Calculated properties

Formula	Symmetry	System	Functional	Surface energy [J/m2]
BeTaB	P6<sub>3</sub>/mmc, hexagonal	(11-24) slab	DFT-r2SCAN	3.69